First-principles data

With DFT (PBEsol), we obtain for Co substituting for Mn (site 2 of 3) in VMn3Se6 [R3] (1 in 9) (remark: not the ground state; doubtful) a lattice constant a of 6.125 Å, a lattice constant c of 16.35 Å, a mean distance from the doped site to its 6 nearest neighbours of 2.385 Å and a change in volume per atom of -0.878 %.
Calculations on a Pt3Sb2(110) slab [Ibam, no. 72] (thickness t = 16.7 Å) with DFT (PBEsol) yield a density of states within about 0.2 eV of the Fermi level of 0.401 states/eV per atom.
With r2SCAN meta-GGA, we obtain for Hg_Cd in half-Heusler CdNaAs (with 25% mercury) a lattice constant a of 6.557 Å, a mean distance from the doped site to its 4 nearest neighbours of 2.858 Å and a change in volume per atom of 0.293 %.
With PET-OMat-S (machine-learned potential), we obtain for Pt_Ru in Ru4BaSb12 [Im-3, no. 204] (1 of 8 replaced) a substitution energy of -1.22 eV.
Calculations on a TiZrSi4(100) slab [Pmma, no. 51] (thickness t = 7.2 Å) with DFT-LDA (remark: doubtful: it includes the strain energy of another functional's geometry) yield a surface energy of 1.89 J/m².
Calculations on a Pd3Pt5(110) slab [P4/mmm, no. 123] (thickness t = 5.9 Å) with optB88-vdW (remark: doubtful: it includes the strain energy of another functional's geometry) yield a surface energy of 2.01 J/m².
Calculations on In7GeN6As2 [Pmm2, no. 25] (distant pair) with r2SCAN meta-GGA (remark: doubtful) yield an interaction energy of the pair (negative for attraction) of 0.241 eV.
With r2SCAN meta-GGA, we obtain for V_Co⁰ (next to 11 Co and 1 Pt) in PtCo8 [I4/mmm, no. 139] (27-site supercell) a mean outward shift of the defect site's first shell of neighbours of -0.003 Å and a largest shift of a host atom of 0.089 Å.
With r2SCAN meta-GGA, we obtain for V_Y⁰ in Fe2YO4 [C2/m, no. 12] (28-site supercell) a mean outward shift of the defect site's first shell of neighbours of 0.209 Å and a largest shift of a host atom of 0.209 Å.
Calculations on VLiSe2 [R3m, no. 160] with DFT (PBEsol) (remark: doubtful) yield a static dielectric constant of 20.6.
Calculations on the (100) surface of EuCoGe3 [I4mm] (6.4 Å film) with HSE06 hybrid DFT yield a net magnetic moment of 1.67 μB per atom.
Calculations on In_Cu in copper bismuthate [I4/mmm, no. 139] (1 of 5 replaced) with r2SCAN+D3(BJ)-ATM yield a substitution energy of -1.08 eV.
Calculations on a two-dimensional (2D) nanosheet of Sn7CdO8 [Pmm2, no. 25] (2 layers thick) with HSE06 hybrid DFT yield a calculated band gap of 0.72 eV.
With DFT (PBEsol), we obtain for As substituting for Fe in tetragonal Fe2B [I4/mcm] (1 in 16) a substitution energy of 1.92 eV.
With rev-vdW-DF2, we obtain for As_S (site 4 of 4) in Pt5S4Se3Te3 [P1, no. 1] (1 of 8 replaced) a density of states within about 0.4 eV of the Fermi level of 0.250 states/eV per atom.
Calculations on Ga3Co4Mn [R-3m, no. 166] with r2SCAN-L yield a density of states within about 0.4 eV of the Fermi level of 0.625 states/eV per atom, a spin polarisation near the Fermi level of 22.73 % and a largest spin moment on one atom of 3.164 μB.
Calculations on W_Al (6-fold site) in delta-Al3Pd2 [P-3m1, no. 164] (with 5.56% tungsten) with r2SCAN meta-GGA yield a density of states within about 0.4 eV of the Fermi level of 0.349 states/eV per atom.
Calculations on Hf2Zr2NbN5 [I4mm] with r2SCAN meta-GGA yield a formation energy of -1.76 eV per atom.
Calculations on In2Ga5As2Sb5 [Imm2] with r2SCAN meta-GGA yield a lattice constant a of 4.324 Å, a lattice constant b of 30.38 Å and a lattice constant c of 6.120 Å.
Calculations on Cu substituting for Bi (site 2 of 2) in rhombohedral BaBiO3 [R-3] (1 in 6) with DFT (PBEsol) yield a substitution energy of 2.20 eV.
With DFT-LDA, we obtain for a neutral O vacancy in SrMnTeO6 [P312] (27-atom cell) a net spin moment of the cell of 8.998 μB and a largest spin moment on one atom of 2.719 μB.
Calculations on a Bi substitutional on Ir in IrAl3 [P63/mmc] (5.56% Bi substitution) with HSE06 hybrid DFT yield a density of states within about 0.4 eV of the Fermi level of 0.188 states/eV per atom.
Calculations on Ga_Li⁰ in GaRh4LiO8 [F-43m, no. 216] (56-atom host supercell, chemical potentials taken from the elemental phases) with BLYP (remark: doubtful: it includes the strain energy of another functional's geometry) yield a formation energy of 3.29 eV.
With PBEsol+DMFT, we obtain for the (100) surface of NbMn4P2 [P42/mnm] (13.4 Å film) a largest lasting moment of a d shell in the paramagnet of 3.372 μB and a largest instantaneous moment of a d shell of 3.573 μB.
Calculations on K2PuCl6 [C2/m] with PBEsol+SOC yield a largest spin moment on one atom of 3.840 μB and a largest orbital moment on one atom, in size of 2.897 μB.
Calculations on Bi substituting for Rh in CuRhF6 [R-3] (1 in 4) with rSCAN yield a net spin moment of the cell of 8 μB and a largest spin moment on one atom of 0.932 μB.
With SevenNet-0 (machine-learned potential), we obtain for Al8Cu2Ag3Ni [Pm, no. 6] (remark: doubtful: it relaxed to a cell whose proportions differ from the given one's by over 8%) a bulk modulus of 59 GPa.
Calculations on AgCuPd2Ni2 [P-1, no. 2] with DFT (PBEsol) yield a density of states within about 0.4 eV of the Fermi level of 1.352 states/eV per atom, a spin polarisation near the Fermi level of -43.84 %, a largest spin moment on one atom of 0.552 μB and an energy of mixing from Pd4CuAg and Ni4CuAg in the C2/m structure of 9.336 meV/atom.
Calculations on Al8Mn4Sc [I4/mmm, no. 139] with TM yield a density of states within about 0.4 eV of the Fermi level of 0.621 states/eV per atom.
With r2SCAN+rVV10, we obtain for VHf2Se6 [R-3, no. 148] (remark: doubtful: the cells may be in different spin or electronic states, so their differences needn't come from the stated change) a density of states within about 0.4 eV of the Fermi level of 0.370 states/eV per atom, a spin polarisation near the Fermi level of 69.07 % and a largest spin moment on one atom of 1.475 μB.
With SevenNet-l3i5 (machine-learned potential), we obtain for V_Fe⁰ (next to 6 Fe, 5 Mn and 3 Ni) in NiFe3Mn3 [R3m, no. 160] (28-atom host supercell, chemical potentials taken from the elemental phases) a formation energy of 1.37 eV.
With DFT (PBEsol), we obtain for a Zn2AuMg(100) slab [I4/mmm, no. 139] (thickness t = 6.0 Å) a surface energy of 1.14 J/m².